compound; symmetry; system; theory; remark; result
O interstitial near the amorphous HfO2/amorphous InGaZn4O7 interface; -; depth of 0.1 Å in amorphous HfO2 from interface 2, 1 O neighbor(s) in charge state +2, 2 Hf and 1 In neighbor(s) in charge state -2; r2SCAN meta-GGA; "one site in one model; a metastable level in HSE06; the glass itself may hold the carrier; the defect moves or rebonds away from this site; not converged with the cell's size; the same calculation in HSE06 missed its lab check"; +1/-2 trap level above the valence band edge of amorphous InGaZn4O7 0.78 eV
interstitial O in the SiO2/Si(001) interface region; -; 1.3 Å into the Si from interface 1, bonded to 2 Si at charge 0; HSE06 hybrid DFT; "one site in one model; the defect moves or rebonds away from this site"; "total spin magnetisation in charge state 0 0.00 μB; d(O–Si), shortest bond of the O atom, q = 0 1.606 Å; intrinsic atomic orbital (IAO) partial charge of O in charge state 0 -0.93 e"
gaseous BiBr; -; name: bismuth monobromide; binary-encounter-Bethe (BEB) theory on Hartree-Fock orbitals with an ωB97M-V threshold; this method missed its lab check; peak total electron-impact ionisation cross-section 9.58 Å²
C; Fd-3m; substitutional aluminum dopant neighboring a substitutional boron dopant, charge -1, spin 1/2, about C3v symmetry, nucleus: C with 3 C at 1.50 to 1.51 Å and 1 Al at 1.78 Å, 2.98 Å from the atom with the most spin, mean of 3 alike; HSE06 hybrid DFT; -; "carbon-13 contact hyperfine coupling 9.73 MHz; dipolar ¹³C hyperfine coupling constant T (A∥ = a_iso + 2T) 3.10 MHz; atomic spin population (Voronoi partitioning) 0.021 electrons; s-orbital spin population in the atom's PAW sphere 0.002 electrons; p-orbital spin population in the atom's PAW sphere 0.013 electrons"